Computed values

With rev-vdW-DF2, we obtain for CHC(CF3)O(ads) → CC(CF3)O(ads) + H(ads) on the Ru(0001) surface (remark: this method missed its lab check) an intrinsic activation energy of the surface step, from the adsorbed reactant of 0.46 eV.
Calculations on adsorbed COH on Mo(110) with optB88-vdW//rev-vdW-DF2 (remark: the same calculation in rev-vdW-DF2 missed its lab check) yield a formation energy relative to CH4(g), H2O(g) and H2(g) of 0.92 eV.
Calculations on the reaction MoCl5 → MoCl4* + Cl* (dissociative adsorption) on bare Cu(110) (1.08 nm² cell) with RPBE//r²SCAN+rVV10 (remark: not checked against measurements) yield an E_ads of the unreacted molecule (negative = bound) of -2.18 eV, a ΔE_rxn from the separated reactants to the product of -2.33 eV and a reaction energy at the most stable site found, from separated reactants to product of -2.60 eV.
Calculations on gaseous Et2S (name: diethyl sulfide) with B2GP-PLYP-D3(BJ)//ωB97X-D3(BJ) yield a vertical IP of 8.39 eV and an adiabatic IE of 8.26 eV.
With optB88-vdW on rev-vdW-DF2 geometries, we obtain for an ordered monolayer of the thiol C18H38S (R-SH → RS* + ½ H2, R = octadecyl) on bare Pt(111) (4.28 molecules per nm², 2 per cell) (remark: not checked against measurements) an energy change per molecule on reaction of the gas with the uncoated surface (negative if energy is released) of -3.53 eV.
Calculations on the reaction O-H* + BCl3 → O-BCl2* + HCl (first ligand exchange) on Si(100)-2×1 saturated with coadsorbed OH and H (one pair per dimer, all OH on one side of the row) (in-plane supercell area of 1.18 nm²) with HSE06-D3(BJ)//r²SCAN+rVV10 with a ωB97M-V cluster correction (remark: not checked against measurements) yield a binding energy of the reactant to the surface (negative if bound) of -1.15 eV, a reaction energy after byproduct desorption, relative to the separated reactants of -0.78 eV, a reaction energy from isolated reactants to adsorbed products (before desorption) of -1.01 eV and a volatile by-product desorption energy of 0.24 eV.
With r2SCAN meta-GGA, we obtain for the neutral Ta vacancy in TaSi2 (tantalum disilicide) (space group P6222) (chemical potentials bounded by the elemental phases or spontaneous vacancy formation, competing compounds not considered) (remark: not checked against measurements) an E_f (Ta-rich) of 3.39 eV and an E_f (Si-rich) of 2.01 eV.
With r²SCAN+rVV10, we obtain for tetragonal (P42/nmc) ZrO2 with Y on 12.5% of the cation sites, Si on 6.25% of the cation sites and compensating vacancies on 3.12% of the O sites (stress-free, one quasi-random Zr26Y4Si2O62 cell) (remark: this method missed its lab check) an energy referenced to the polar Pca21 structure of -76.8 meV per formula unit.